DFT results

Q: What does HSE06 on r2SCAN geometries give for Ge (Fd-3m) doped with 1.85 at.% substitutional Si (8.1×10²⁰ cm⁻³) (neutral dopants arranged periodically, fixed undoped r2SCAN cell, without spin-orbit interaction, E_c evaluated at L) (remark: not checked against measurements)?
A: The conduction-band velocity normalised to the undoped value, after correction for supercell folding, at the energy to which one electron per dopant would fill the band is 0.99, the spectral weight of the unfolded conduction band at the hypothetical E_F for n = N_dopant is 100 %, the Si character of the CB (at E_F for 1 e⁻ per dopant) is 1.7 % and the percentage contribution of the replaced atom to the undoped conduction band, at the level it would fill to if each dopant gave one electron is 1.9 %.

Q: What does r2SCAN on r2SCAN+rVV10 geometries give for reacted MoF6 (split into CH3F5Mo (with CH3 from the slab, with no bond to the surface) and F (on Si)) on amorphous SiO2 with 2.1 OSiMe3 and 2.1 OH per nm² (coverage 0.69 × 10¹⁴ cm⁻²) (remark: one small patch, and a learned potential made the glass; the surface is metastable, as it has a lower form; other products may be lower)?
A: The E_vac(with adsorbate) − E_vac(without adsorbate) is 0.41 eV.

Q: What does RPA+rSE@PBEsol//r2SCAN+rVV10 give for HCl adsorbed on chlorinated rutile TiO2(110), with 2.6 terminal Cl and 2.6 bridging Cl per nm² (coverage 0.87 per nm², intact) (remark: not checked against measurements; depends on the slab's thickness)?
A: The E_ads (negative for stable adsorption) is -0.69 eV.

Task: estimate the r2SCAN with semicore states result for a Ga atom (bonded to 5 O at 1.83 to 2.16 Å) in Ga2O3 (amorphous) (melt-quench model no. 4, without defects) (remark: such values missed their lab check; a learned potential made the glass).
Answer: C_Q (e²qQ/h) of ⁷¹Ga -21.9 MHz